First-principles data

We ran HSE12+SOC on LuMo5 in P4/mmm (+0.5% uniaxial strain along [100]) and found that its DOS within ~0.2 eV of E$_{F}$ is 0.572 states/eV per atom, its E$_{strain}$ is 0.416 meV per atom and its axial stress under uniaxial loading (tensile positive) is 1.553 GPa.
When Mo3WN2 in Pmm2 (+1% uniaxial strain along [001]) is calculated with DFT (LDA), the DOS within ~0.2 eV of E$_{F}$ is 0.381 states/eV per atom.
When AuRh in #187 (using the IrRh cell parameters) is calculated with r2SCAN+SOC, the DOS within ~0.2 eV of E$_{F}$ is 1.201 states/eV per atom, the highest spin magnetic moment among all atomic sites is 0.627 μB and the magnitude of the largest atomic orbital magnetic moment is 0.026 μB.
When AgMgSn$_{2}$Sr in #119 (+1.5% [001] uniaxial strain) is calculated with DFT-PBEsol, the DOS within ~0.2 eV of E$_{F}$ is 0.224 states/eV per atom, the E$_{strain}$ is 1.371 meV per atom and the axial stress under uniaxial loading (tensile positive) is 1.124 GPa.